First-principles data

When the Hf6CoPd2(010) surface [Amm2] (d_slab = 20.6 Å) is calculated with DFT (r2SCAN), the γ_surf is 1.6 J/m2.